ordered Mg0.75Cd0.25S (P-43m), gallium substituting for cadmium (Ga_Cd), substituted fraction x = 1/8; HSE06 hybrid DFT; computed widest gap in the density of states around E_F 2.924 eV; maximum atom-resolved spin moment 0.251 μ_B
Ga2NP (P-4m2); HSE06 hybrid DFT; computed widest gap in the density of states around E_F 1.488 eV; computed HOMO-LUMO gap 1.488 eV